Calculated properties

crystal & space group & method & net moment [μB per atom] \\
\hline
AgHf2O3(BO3) & P-1, no. 2 & HSE06 & 0.00 \\
YFeAlSi2 & P3m1, no. 156 & r2SCAN & 0.00 \\